Relaxed structures from a DFT study of N substituting for O at the (100) twin boundary in monoclinic HfO2

They can include metastable forms and reference structures, such as a clean host or a free molecule. Learned potentials proposed many of the starting structures, and made any amorphous part.

A periodic cell (Hf96NO191, charge -1), relaxed in r2SCAN:
288
Lattice="10.3634 5.2949 0 0 10.5898 0 0 0 30.2967" pbc="T T T"
O 1.318 1.284 0.26
O 1.289 3.931 0.26
O 6.471 3.931 0.259
O 1.318 6.578 0.26
O 6.499 6.578 0.26
O 1.289 9.227 0.259
O 6.471 9.226 0.26
O 6.5 11.873 0.259
Hf 2.811 2.635 1.133
Hf 4.975 5.281 1.13
Hf 10.158 5.282 1.129
Hf 2.81 7.929 1.131
Hf 7.993 7.929 1.133
Hf 4.976 10.576 1.131
Hf 10.157 10.575 1.132
Hf 7.995 13.223 1.128
O 3.474 4.345 2.183
O 4.31 6.993 2.18
O 9.495 6.992 2.18
O 3.473 9.639 2.182
O 8.655 9.639 2.182
O 4.311 12.285 2.181
O 9.494 12.285 2.18
O 8.654 14.935 2.175
O 1.725 2.584 2.867
O 0.88 5.23 2.866
O 6.058 5.233 2.863
O 1.722 7.878 2.864
O 6.905 7.877 2.866
O 0.877 10.526 2.864
O 6.061 10.526 2.863
O 6.904 13.174 2.858
Hf 0.222 1.682 3.927
Hf 2.381 4.327 3.931
Hf 7.561 4.328 3.918
Hf 0.221 6.971 3.928
Hf 5.397 6.978 3.926
Hf 2.376 9.62 3.925
Hf 7.56 9.622 3.929
Hf 5.406 12.271 3.924
O 3.93 2.962 4.785
O 3.856 5.612 4.786
O 9.035 5.608 4.778
O 3.919 8.257 4.789
O 9.107 8.253 4.781
O 3.852 10.905 4.785
O 9.036 10.903 4.785
O 9.11 13.554 4.77
O 1.258 3.102 5.307
O 1.341 5.746 5.307
O 6.519 5.751 5.298
O 1.256 8.394 5.303
O 6.43 8.4 5.301
O 1.34 11.043 5.303
O 6.518 11.042 5.299
O 6.446 13.692 5.294
Hf 2.816 1.734 6.188
Hf 4.98 4.387 6.187
Hf 2.808 7.029 6.198
Hf 7.988 7.033 6.179
Hf 4.954 9.689 6.189
Hf 10.149 9.677 6.205
Hf 7.995 12.324 6.181
Hf 10.145 14.97 6.176
O 3.462 3.489 7.213
O 4.302 6.115 7.234
O 9.498 6.131 7.209
O 3.45 8.779 7.223
O 8.607 8.786 7.199
O 4.323 11.44 7.224
O 9.514 11.437 7.213
O 8.653 14.063 7.209
O 1.736 1.716 7.922
O 0.851 4.35 7.938
O 6.07 4.367 7.907
O 1.703 7.023 7.922
O 6.871 7.02 7.895
O 0.872 9.67 7.917
O 6.025 9.679 7.929
O 6.908 12.294 7.894
Hf 7.494 8.756 8.946
Hf 0.217 0.815 8.958
Hf 2.417 3.475 8.969
Hf 5.402 6.087 8.987
Hf 0.185 6.155 8.992
Hf 2.364 8.767 8.983
Hf 5.412 11.43 9.006
Hf 7.58 14.026 8.983
O 8.973 10.026 9.745
O 9.064 4.733 9.841
O 3.91 7.381 9.825
O 9.06 7.379 9.754
O 3.827 10.051 9.816
O 3.898 2.076 9.872
O 3.917 4.704 9.872
O 9.088 12.688 9.867
O 1.241 2.272 10.336
O 1.397 4.892 10.299
O 6.564 4.907 10.338
O 6.411 12.88 10.277
O 1.24 7.545 10.356
O 6.421 7.544 10.352
O 1.327 10.201 10.374
O 6.471 10.181 10.416
Hf 10.094 8.911 10.996
Hf 8.024 6.192 11.223
Hf 4.902 8.793 11.217
Hf 2.773 11.504 11.213
Hf 10.111 14.072 11.244
Hf 5.072 3.539 11.31
Hf 2.802 6.173 11.259
Hf 7.933 11.322 11.572
O 8.833 7.915 12.236
O 3.299 7.989 12.189
N 9.801 10.518 12.194
O 3.411 2.776 12.28
O 9.452 5.224 12.289
O 4.385 5.408 12.253
O 4.193 10.554 12.287
O 8.669 13.125 12.365
O 6.28 12.132 12.771
O 1.571 1.16 12.927
O 6.272 3.936 12.913
O 6.989 6.365 12.951
O 0.873 8.88 12.988
O 1.83 6.137 13.059
O 5.722 8.571 13.056
O 7.476 10.163 13.238
Hf 7.606 8.143 13.882
Hf 5.522 10.551 13.878
Hf 0.118 5.47 14.039
Hf 5.474 5.466 13.992
Hf 2.408 7.975 14.018
Hf 0.199 10.616 14.012
Hf 7.477 13.326 14.03
Hf 2.583 2.578 14.105
O 3.979 4.048 14.872
O 3.924 6.708 14.884
O 9.125 6.731 14.859
O 3.863 9.343 14.894
O 3.963 11.971 14.908
O 9.087 12.045 14.896
O 9.05 14.673 14.899
O 1.332 3.977 15.046
O 9.178 9.355 14.982
O 6.477 4.065 15.439
O 6.537 6.723 15.422
O 1.278 9.346 15.425
O 6.547 11.988 15.403
O 1.382 1.363 15.456
O 1.342 6.717 15.468
O 6.461 9.333 15.49
Hf 2.848 5.336 16.219
Hf 5.008 8.001 16.249
Hf 10.18 7.962 16.248
Hf 5.03 2.691 16.301
Hf 7.996 5.381 16.259
Hf 2.846 10.599 16.296
Hf 7.99 10.616 16.269
Hf 10.16 13.313 16.291
O 3.449 3.583 17.276
O 4.317 6.23 17.313
O 9.513 6.266 17.323
O 4.345 11.551 17.346
O 9.492 11.569 17.332
O 8.665 14.228 17.347
O 3.49 8.889 17.354
O 8.676 8.89 17.353
O 0.896 2.711 18.003
O 1.715 5.332 17.956
O 6.934 5.386 18.032
O 0.875 8.02 18.043
O 6.044 8.019 18.04
O 1.75 10.65 18.043
O 6.94 10.671 18.041
O 6.063 13.326 18.047
Hf 2.394 3.607 19.04
Hf 0.235 6.251 19.04
Hf 5.411 6.261 19.05
Hf 0.238 0.964 19.058
Hf 2.393 8.899 19.075
Hf 7.576 8.901 19.056
Hf 5.422 11.546 19.078
Hf 7.587 14.216 19.07
O 3.863 2.323 19.931
O 3.94 4.966 19.92
O 9.131 4.975 19.94
O 3.861 7.611 19.946
O 9.047 7.618 19.94
O 3.949 10.263 19.946
O 9.132 10.267 19.943
O 9.046 12.913 19.94
O 1.353 2.18 20.447
O 1.281 4.822 20.431
O 6.452 4.831 20.461
O 1.35 7.464 20.461
O 6.533 7.472 20.464
O 1.274 10.12 20.471
O 6.457 10.121 20.469
O 6.536 12.771 20.468
Hf 4.983 3.538 21.314
Hf 2.825 6.181 21.318
Hf 8.004 6.19 21.321
Hf 4.986 8.83 21.323
Hf 10.166 8.836 21.315
Hf 2.822 11.48 21.32
Hf 8.009 11.481 21.32
Hf 10.166 14.125 21.322
O 3.47 4.426 22.36
O 8.651 4.427 22.364
O 4.334 7.072 22.369
O 9.518 7.078 22.364
O 3.471 9.722 22.368
O 8.656 9.722 22.368
O 4.335 12.37 22.362
O 9.516 12.37 22.37
O 1.747 0.898 23.072
O 0.881 3.543 23.065
O 6.055 3.546 23.071
O 1.743 6.188 23.068
O 6.931 6.194 23.075
O 0.878 8.837 23.074
O 6.058 8.838 23.075
O 6.93 11.487 23.073
Hf 0.231 1.786 24.106
Hf 2.39 4.432 24.105
Hf 7.571 4.432 24.106
Hf 0.232 7.079 24.109
Hf 5.413 7.079 24.11
Hf 2.391 9.727 24.108
Hf 7.572 9.728 24.107
Hf 5.413 12.375 24.105
O 3.86 3.145 24.977
O 3.94 5.792 24.979
O 9.123 5.793 24.979
O 3.861 8.44 24.98
O 9.043 8.44 24.978
O 3.941 11.088 24.979
O 9.123 11.088 24.981
O 9.042 13.735 24.978
O 1.349 3.001 25.497
O 1.27 5.646 25.497
O 6.451 5.647 25.499
O 1.349 8.295 25.501
O 6.531 8.295 25.502
O 1.269 10.943 25.498
O 6.451 10.942 25.5
O 6.53 13.59 25.498
Hf 2.819 1.713 26.367
Hf 4.978 4.36 26.367
Hf 2.82 7.008 26.369
Hf 8.001 7.008 26.368
Hf 4.979 9.656 26.368
Hf 10.16 9.656 26.368
Hf 8 12.303 26.368
Hf 10.16 14.951 26.367
O 4.327 2.606 27.412
O 3.469 5.253 27.413
O 8.65 5.253 27.412
O 4.327 7.901 27.413
O 9.509 7.901 27.412
O 3.469 10.548 27.412
O 8.65 10.547 27.413
O 9.509 13.195 27.412
O 1.726 1.715 28.103
O 0.886 4.362 28.104
O 6.068 4.361 28.103
O 1.726 7.009 28.104
O 6.908 7.01 28.104
O 0.887 9.657 28.103
O 6.068 9.657 28.105
O 6.908 12.305 28.104
Hf 0.222 2.641 29.161
Hf 2.388 5.288 29.16
Hf 7.57 5.288 29.16
Hf 0.222 7.935 29.16
Hf 5.404 7.935 29.161
Hf 2.388 10.584 29.159
Hf 7.57 10.582 29.16
Hf 5.404 13.23 29.16
O 3.879 3.936 30.019
O 3.91 6.584 30.018
O 9.092 6.584 30.018
O 3.879 9.231 30.019
O 9.061 9.23 30.019
O 3.911 11.879 30.018
O 9.093 11.878 30.018
O 9.061 14.525 30.016

A periodic cell (Hf96NO191, charge -1), relaxed in r2SCAN:
288
Lattice="10.3634 5.2949 0 0 10.5898 0 0 0 30.2967" pbc="T T T"
O 1.31 1.304 0.28
O 1.28 3.952 0.28
O 6.461 3.952 0.28
O 1.31 6.599 0.279
O 6.492 6.599 0.28
O 1.279 9.246 0.28
O 6.461 9.246 0.28
O 6.492 11.894 0.28
Hf 2.803 2.655 1.143
Hf 4.967 5.303 1.143
Hf 10.149 5.303 1.143
Hf 2.803 7.95 1.143
Hf 7.985 7.95 1.143
Hf 4.968 10.598 1.143
Hf 10.149 10.598 1.143
Hf 7.985 13.245 1.143
O 3.465 4.371 2.196
O 4.305 7.019 2.196
O 9.486 7.019 2.196
O 3.465 9.666 2.196
O 8.647 9.666 2.196
O 4.305 12.314 2.196
O 9.486 12.313 2.196
O 8.647 14.961 2.196
O 1.72 2.612 2.884
O 0.868 5.259 2.884
O 6.049 5.259 2.884
O 1.72 7.907 2.884
O 6.902 7.907 2.884
O 0.868 10.554 2.884
O 6.049 10.554 2.884
O 6.902 13.201 2.884
Hf 0.215 1.714 3.937
Hf 2.372 4.362 3.936
Hf 7.554 4.362 3.936
Hf 0.215 7.009 3.937
Hf 5.396 7.009 3.937
Hf 2.373 9.656 3.937
Hf 7.554 9.656 3.936
Hf 5.396 12.304 3.936
O 3.922 2.998 4.798
O 3.846 5.646 4.799
O 9.028 5.646 4.798
O 3.922 8.293 4.799
O 9.104 8.293 4.799
O 3.846 10.94 4.798
O 9.028 10.941 4.799
O 9.104 13.588 4.799
O 1.252 3.14 5.318
O 1.334 5.787 5.319
O 6.516 5.787 5.319
O 1.252 8.435 5.319
O 6.434 8.435 5.319
O 1.334 11.082 5.319
O 6.516 11.082 5.319
O 6.434 13.73 5.319
Hf 2.807 1.778 6.196
Hf 4.961 4.426 6.196
Hf 2.805 7.073 6.198
Hf 7.988 7.073 6.197
Hf 4.962 9.72 6.197
Hf 10.143 9.72 6.197
Hf 7.987 12.368 6.197
Hf 10.143 15.015 6.196
O 3.447 3.534 7.227
O 4.319 6.181 7.228
O 9.5 6.18 7.228
O 3.447 8.828 7.228
O 8.631 8.827 7.23
O 4.32 11.475 7.227
O 9.499 11.474 7.23
O 8.63 14.122 7.229
O 1.722 1.764 7.929
O 0.862 4.412 7.932
O 6.044 4.413 7.931
O 1.722 7.058 7.933
O 6.905 7.06 7.932
O 0.863 9.707 7.931
O 6.046 9.707 7.932
O 6.903 12.355 7.932
Hf 0.214 0.871 8.984
Hf 2.37 3.517 8.984
Hf 0.211 6.163 8.987
Hf 5.396 6.167 8.984
Hf 2.371 8.813 8.985
Hf 7.555 8.813 8.988
Hf 5.394 11.458 8.986
Hf 7.55 14.106 8.985
O 3.92 2.157 9.832
O 3.846 4.804 9.838
O 9.027 4.801 9.837
O 3.919 7.45 9.839
O 9.101 7.447 9.841
O 3.844 10.099 9.832
O 9.028 10.098 9.844
O 9.098 12.744 9.843
O 1.248 2.296 10.354
O 1.335 4.944 10.362
O 6.516 4.945 10.359
O 1.248 7.59 10.361
O 6.432 7.592 10.359
O 1.332 10.237 10.36
O 6.517 10.238 10.363
O 6.43 12.886 10.363
Hf 4.956 3.581 11.242
Hf 2.807 6.229 11.238
Hf 7.985 6.231 11.24
Hf 2.804 11.527 11.242
Hf 10.14 14.171 11.24
Hf 4.962 8.88 11.251
Hf 10.15 8.875 11.255
Hf 7.983 11.524 11.252
O 3.435 2.7 12.259
O 4.322 5.343 12.271
O 9.492 5.334 12.273
O 3.439 7.986 12.27
O 8.623 7.987 12.274
O 4.322 10.635 12.261
O 9.498 10.634 12.28
O 8.63 13.279 12.277
O 1.7 0.919 12.953
O 0.859 3.566 12.976
O 6.054 3.576 12.966
O 1.719 6.215 12.97
O 6.899 6.219 12.971
O 6.039 8.85 12.972
O 0.866 8.863 12.968
O 6.89 11.522 12.98
Hf 0.227 5.273 14.025
Hf 5.394 5.293 14.031
Hf 2.374 7.938 14.03
Hf 7.54 7.95 14.024
Hf 0.21 10.589 14.026
Hf 7.554 13.232 14.036
Hf 2.426 2.602 14.065
Hf 5.355 10.627 14.058
O 3.868 4.035 14.89
O 3.902 6.645 14.887
O 9.063 6.64 14.884
O 3.87 9.253 14.88
O 9.046 9.289 14.887
N 3.905 11.934 14.906
O 9.103 11.939 14.88
O 9.053 14.584 14.888
O 1.259 1.33 15.422
O 1.282 3.985 15.44
O 6.464 3.999 15.414
O 1.318 6.637 15.429
O 6.486 6.646 15.427
O 1.283 9.286 15.418
O 6.453 9.3 15.437
O 6.545 11.949 15.46
Hf 4.941 2.615 16.26
Hf 2.809 5.293 16.287
Hf 7.982 5.291 16.282
Hf 4.965 7.945 16.284
Hf 10.145 7.936 16.278
Hf 2.832 10.614 16.251
Hf 7.991 10.591 16.286
Hf 10.155 13.236 16.28
O 9.473 6.229 17.349
O 3.489 8.887 17.349
O 8.654 8.871 17.349
O 9.489 11.524 17.347
O 8.66 14.172 17.345
O 3.475 3.588 17.353
O 4.298 6.234 17.351
O 4.283 11.526 17.411
O 0.866 2.688 18.032
O 1.724 5.334 18.041
O 6.899 5.328 18.031
O 0.876 7.981 18.03
O 6.056 7.977 18.037
O 1.722 10.637 18.036
O 6.913 10.623 18.043
O 6.066 13.258 18.049
Hf 0.224 0.935 19.067
Hf 2.377 3.583 19.07
Hf 0.222 6.234 19.076
Hf 5.4 6.233 19.075
Hf 2.38 8.895 19.06
Hf 7.557 8.879 19.074
Hf 5.409 11.533 19.08
Hf 7.55 14.169 19.07
O 3.846 2.307 19.968
O 9.114 4.949 19.955
O 3.929 4.951 19.956
O 3.847 7.598 19.953
O 9.026 7.597 19.958
O 3.932 10.243 19.969
O 9.115 10.243 19.956
O 9.029 12.889 19.951
O 1.333 2.158 20.473
O 1.263 4.806 20.477
O 6.442 4.807 20.473
O 1.333 7.456 20.472
O 6.514 7.451 20.477
O 1.263 10.102 20.477
O 6.448 10.098 20.482
O 6.52 12.754 20.498
Hf 4.967 3.524 21.335
Hf 2.808 6.172 21.33
Hf 7.993 6.168 21.33
Hf 4.965 8.818 21.332
Hf 10.149 8.816 21.331
Hf 2.81 11.465 21.334
Hf 7.992 11.464 21.334
Hf 10.149 14.113 21.328
O 3.459 4.421 22.387
O 8.64 4.416 22.385
O 4.315 7.066 22.385
O 9.498 7.064 22.386
O 3.461 9.713 22.392
O 8.643 9.712 22.388
O 4.316 12.361 22.392
O 9.5 12.361 22.384
O 1.73 0.888 23.09
O 0.864 3.534 23.087
O 6.042 3.538 23.093
O 1.73 6.184 23.087
O 6.913 6.183 23.087
O 0.862 8.831 23.087
O 6.045 8.83 23.089
O 6.915 11.478 23.092
Hf 0.219 1.782 24.121
Hf 2.375 4.43 24.12
Hf 7.557 4.429 24.12
Hf 0.218 7.077 24.12
Hf 5.401 7.076 24.12
Hf 2.374 9.724 24.122
Hf 7.556 9.723 24.121
Hf 5.401 12.371 24.122
O 3.846 3.144 25
O 3.928 5.791 24.998
O 9.11 5.791 24.999
O 3.846 8.438 24.999
O 9.028 8.438 24.999
O 3.928 11.086 25.001
O 9.11 11.086 24.999
O 9.028 13.733 24.998
O 1.334 3.002 25.519
O 1.258 5.649 25.518
O 6.44 5.649 25.518
O 1.334 8.296 25.518
O 6.516 8.296 25.519
O 1.258 10.944 25.52
O 6.44 10.943 25.52
O 6.516 13.591 25.521
Hf 2.807 1.717 26.381
Hf 4.966 4.364 26.38
Hf 2.808 7.012 26.38
Hf 7.989 7.012 26.381
Hf 4.965 9.659 26.381
Hf 10.148 9.659 26.38
Hf 7.989 12.306 26.381
Hf 10.147 14.954 26.381
O 4.313 2.614 27.434
O 3.46 5.261 27.433
O 8.641 5.261 27.433
O 4.313 7.909 27.434
O 9.495 7.909 27.433
O 3.46 10.556 27.434
O 8.642 10.556 27.434
O 9.495 13.204 27.433
O 1.716 1.726 28.122
O 0.875 4.373 28.121
O 6.057 4.373 28.122
O 1.715 7.02 28.121
O 6.897 7.02 28.122
O 0.875 9.668 28.122
O 6.057 9.667 28.122
O 6.898 12.315 28.122
Hf 0.212 2.656 29.174
Hf 2.377 5.303 29.173
Hf 7.559 5.303 29.174
Hf 0.213 7.951 29.174
Hf 5.394 7.951 29.174
Hf 2.377 10.598 29.174
Hf 7.559 10.598 29.174
Hf 5.394 13.246 29.174
O 3.87 3.952 30.038
O 3.901 6.599 30.038
O 9.082 6.6 30.038
O 3.87 9.247 30.038
O 9.052 9.247 30.038
O 3.901 11.894 30.038
O 9.083 11.895 30.038
O 9.052 14.542 30.038
